Simulation summary

| formula | method | nearest Ir neighbor distance in the transition-state geometry of the most favorable hop [Å] | hTS of the easiest hop (zero at the clean surface's outermost atom) [Å] | atoms-in-molecules (AIM) charge at the saddle point of the minimum-barrier hop [e] | abs(μ_spin) on the adatom (Hirshfeld, easiest-hop saddle) [μ_B] |
|---|---|---|---|---|---|
| single Al atom adsorbed on Ir(111) | r2SCAN+rVV10 | 2.38 | 1.93 | 1.35 | 0.22 |